Simulation summary

| Formula | Space group | System | Functional | Remark | Formation energy [eV atom⁻¹] |
|---|---|---|---|---|---|
| monoclinic Sn₂Ge₄Te₅S | Pm | - | MACE-MPA-0 (machine-learned potential) | - | -0.16 |
| rhombohedral Ti₂In₂N | R3̄m | - | vdW-DF2 | doubtful: it includes the strain energy of another functional's geometry | -0.64 |
| cubic Ta₁₁NbCr₄ | Pm3̄m | - | r2SCAN | - | 0.17 |
| hexagonal Zr₆RuTe₂ | P6̄2m | - | r2SCAN | - | -0.67 |
| Zr8CN2 | C2/m | - | HSE06 | doubtful: it includes the strain energy of another functional's geometry | -0.87 |
| monoclinic MnGeSe₄ | P2/m | two-dimensional (2D) nanosheet, 1 layer thick | HSE06 | doubtful: it includes the strain energy of another functional's geometry | -0.32 |
| HfPt5Pb2 | I4/mmm | - | PBEsol | - | -0.26 |
| tetragonal LaRhAsO | P4/nmm | - | AM05 | doubtful: it includes the strain energy of another functional's geometry | -1.97 |
| monoclinic SrCa₃Au₂O₄Cl₂ | Pm | - | LDA | doubtful: it includes the strain energy of another functional's geometry | -2.38 |
| rhombohedral Li₂TiTeO₆ | R3 | - | LDA | doubtful: it includes the strain energy of another functional's geometry | -2.33 |
| orthorhombic Ca₂H₃F | Pmc2₁ | - | SevenNet-l3i5+D3(BJ) (machine-learned potential) | - | -1.43 |
| hexagonal KNa₅P₂ | P6̄m2 | - | SevenNet-0 (machine-learned potential) | - | -0.26 |
| orthorhombic In₂Ga₆AsPBi₆ | Imm2 | - | TM | doubtful: it includes the strain energy of another functional's geometry | 0.06 |
| orthorhombic RbBeCl₃ | Cmc2₁ | - | MS2 | doubtful: it includes the strain energy of another functional's geometry | -1.81 |
| tetragonal Sr₂HfSnO₆ | I4/m | - | r2SCAN | - | -3.14 |
| monoclinic LaCoC | P2₁/c | - | OFR2 | doubtful: it includes the strain energy of another functional's geometry | -0.35 |
| InSnI3 | C2/m | - | r2SCAN+rVV10 | doubtful: it includes the strain energy of another functional's geometry | -0.73 |
| Ta2RuN3 | P-62m | - | mBEEF | doubtful: it includes the strain energy of another functional's geometry | -0.70 |
| monoclinic CuAgSn₂Zn₂Mn₂Se₈ | C2 | - | r2SCAN | doubtful: it includes the strain energy of another functional's geometry | -0.54 |
| hexagonal CuAuO₂ | P6₃/mmc | - | HSE06 | doubtful: it includes the strain energy of another functional's geometry | -0.23 |
| monoclinic HfZrSeTe₃ | Cm | - | r2SCAN+D3(BJ) | - | -1.15 |
| monoclinic Pt₇Sn₃ | C2/m | - | r2SCAN+SOC | - | -0.31 |
| monoclinic Ti₁₂FeCo₃ | C2/m | - | optPBE-vdW | doubtful: it includes the strain energy of another functional's geometry | -0.20 |
| monoclinic Os₂O₂Br₃Cl | C2 | - | rev-vdW-DF2 | - | -0.71 |